Calculated properties

[r2SCAN ΔSCF on HSE06 geometries] SiO2 on Si(001), O atom (bonded to 2 Si at 1.63 Å with an angle of 144°; 3.1 Å from the defect's centre; 1.0 Å into the Si from the interface) at a Si dangling bond (backed by three Si, a model of the Pb1 centre) with B in place of the Si (charge -1; spin moment 1 μB; 1.0 Å into the Si from the interface) in a stack (remark: atoms' shifts narrowly missed their lab check; one small model of the interface; the mean of any spin-split line): O 1s core-level shift (CLS) referenced to the same atom in the defect-free cell = -0.80 eV
[HSE06 ΔSCF on r2SCAN geometries] amorphous In-Zn-O with In:Zn = 5:1, O atom (neighbours In at 2.17 Å (which has 5 O), In at 2.20 Å (5 O), In at 2.29 Å (5 O), In at 2.45 Å (5 O); 2.4 Å from the defect) at an O vacancy (charge +2; the missing O was bonded to 3 In; nearest metals In at 2.5 Å, In at 2.6 Å, In at 2.6 Å, In at 3.4 Å and In at 3.4 Å) (remark: not checked against measurements; a learned potential made the glass; without the cell's charged background, about 0.2 eV higher per unit of positive charge): O 1s BE shift vs. mean O BE of the defect-free film = 0.77 eV
[PBEsol ΔSCF on HSE06 geometries] bilayer of a-ZrO2 on top of a-Al2O3, O atom (bonded to 3 Zr at 2.06 to 2.11 Å; 3.5 Å from the defect's centre; 4.9 Å into the amorphous ZrO2 from the interface) at interstitial H (charge +1; 5.1 Å into the amorphous ZrO2 from the interface) in a stack (remark: atoms' shifts narrowly missed their lab check; one small model of the interface; includes a wider rearrangement of the stack): O 1s chemical shift from the average binding energy in the bulk-like region of the amorphous ZrO2 in the absence of the defect = 0.11 eV, O 1s binding energy shift due to initial-state effects, relative to the line averaged over the interior of the amorphous ZrO2 before the defect is introduced = 0.07 eV, O 1s CLS, screening part (ref. mean line inside defect-free a-ZrO2) = 0.04 eV
[r2SCAN ΔSCF] baddeleyite (ZrO2), Si_{Zr}–La_{Zr}, charge -1, atom: O with 1 Si at 1.67 Å, 1 Zr at 2.15 Å and 1 La at 2.39 Å, 1.7 Å from the defect (remark: such values missed their lab check): oxygen 1s core-electron binding energy minus its value at the same site in the defect-free lattice = 0.54 eV, O 1s core-level binding energy shift relative to the average over O sites in the perfect crystal = 0.32 eV, O 1s initial-state CLS vs. the equivalent site in defect-free bulk = 0.13 eV, final-state term of the O 1s CLS (referenced to the equivalent site in the defect-free bulk) = 0.41 eV
[PBEsol ΔSCF on r2SCAN geometries] ZrSiO4 (I4_1/amd, tetragonal), point defect P_{Si}, charge -1, atom: O with 1 P at 1.56 Å and 2 Zr at 2.22 to 2.26 Å, 1.6 Å from the defect (remark: such values missed their lab check): O 1s XPS chemical shift relative to the defect-free host = 0.24 eV
[HSE06 ΔSCF on HSE06+D3(BJ) geometries] a-HfO2/ML-WSe2, O atom (bonded to 3 Hf at 2.02 to 2.11 Å; 2.7 Å from the defect's centre; 4.5 Å into the amorphous HfO2 from the other interface) at interstitial H (charge +1; 6.7 Å into the amorphous HfO2 from the interface) in a stack (remark: atoms' shifts narrowly missed their lab check; one small model of the interface; includes a wider rearrangement of the stack): O 1s core-level shift (CLS) referenced to the same atom in the defect-free cell = 0.52 eV
[LAK ΔSCF on r2SCAN geometries] TiN(001)/m-HfO2(010)/TiN(001) stack, O atom (bonded to 1 Si at 1.68 Å and 2 Hf at 2.15 to 2.31 Å; bonded to the added Si; 2.1 Å into the monoclinic HfO2(010) from the electrode's outer plane) at Si on Ti's site (0.5 Å outside the electrode's outer plane) in a stack (remark: atoms' shifts narrowly missed their lab check; one small model of the interface; the stack has a lower, rebuilt form; the shift's zero is unsure by a few tenths of an eV): O 1s core-level binding-energy shift ΔEB from the mean peak position 3 to 5.5 Å from the metal in monoclinic HfO2(010) with the defect absent = 0.09 eV
[PBEsol ΔSCF on r2SCAN+rVV10 geometries] clean α-Al2O3(1-102) surface, O atom (bonded to C, and to Al of the surface; accepting an H bond from O) of intact adsorbed acetylacetone (enol), 0.82 nm⁻² coverage (remark: not checked against measurements; at best metastable, as a reacted form is lower): shift in oxygen 1s binding energy from that of oxygen bonded to carbon in acetylacetone vapor = 0.95 eV
[PBEsol ΔSCF on HSE06 geometries] Al2O3 layer on the 4H-SiC(0001) surface, O atom (bonded to 3 Al at 1.80 to 1.87 Å; 2.6 Å from the defect's centre; 2.8 Å into the amorphous Al2O3 from the interface at the Si face (0001) of 4H-SiC) at interstitial H (charge -1; 2.8 Å into the amorphous Al2O3 from the interface at the Si face (0001) of 4H-SiC) in a stack (remark: atoms' shifts narrowly missed their lab check; one small model of the interface; includes a wider rearrangement of the stack; atoms move off their sites): O 1s core-level shift (CLS) referenced to the same atom in the defect-free cell = -1.32 eV, initial-state part of the defect-induced O 1s BE shift (same atom, with vs. without the defect) = -1.43 eV, contribution of final-state screening to the oxygen 1s XPS shift compared with the same atom without the defect = 0.11 eV
[HSE06 ΔSCF on r2SCAN geometries] amorphous Ga2O3, O atom (of a hydroxyl; neighbours Ga at 1.87 Å (which has 4 O), Ga at 1.98 Å (5 O); H at 0.983 Å; 0.98 Å from the defect) at interstitial H (charge +1; as a hydroxyl; nearest metals Ga at 2.4 Å, Ga at 2.5 Å, Ga at 2.8 Å, Ga at 3.0 Å and Ga at 3.1 Å) (remark: a learned potential made the glass; includes a lasting rearrangement of the glass; without the cell's charged background, about 0.2 eV higher per unit of positive charge): O 1s BE shift vs. mean O BE of the defect-free film = 1.16 eV
[LAK ΔSCF on r2SCAN geometries] amorphous Ga-Zn-O with Ga:Zn = 5:1, O atom (of a hydroxyl; neighbours Ga at 1.90 Å (which has 4 O), Ga at 1.91 Å (4 O); H at 0.973 Å; 0.97 Å from the defect) at an O vacancy holding two H (charge +2; as one H on metal and a hydroxyl; the missing O was bonded to 2 Ga and 1 Zn; nearest metals Ga at 1.8 Å, Ga at 2.1 Å, Zn at 2.5 Å, Ga at 2.9 Å and Ga at 3.1 Å) (remark: a learned potential made the glass; without the cell's charged background, about 0.2 eV higher per unit of positive charge): O 1s BE shift vs. mean O BE of the defect-free film = 2.25 eV
[r2SCAN ΔSCF on HSE06 geometries] bilayer of a-HfO2 on top of a-In3GaZn2O8, O atom (bonded to 4 Hf at 2.21 to 2.32 Å; 2.9 Å from the defect's centre; 3.2 Å into the amorphous HfO2 from the interface) at an O vacancy (charge +2; 0.4 Å into the amorphous HfO2 from the interface) in a stack (remark: atoms' shifts narrowly missed their lab check; one small model of the interface; includes a wider rearrangement of the stack; atoms move off their sites): O 1s chemical shift from the average binding energy in the bulk-like region of the amorphous HfO2 in the absence of the defect = 0.25 eV